Computed values

With HSEsol, we obtain for a magnesium atom occupying an aluminum lattice site (MgAl) in rhombohedral AlLaO₃ (space group R-3c) (global-minimum configuration found for each charge state) (remark: rough, as the host's stress is far from linear; not checked against measurements) a pressure derivative of the (+1/0) level position above the valence-band maximum of -6 meV/GPa and a shift per unit pressure of the (+1/0) trap depth measured from the conduction band edge, EC − ET of -6 meV/GPa.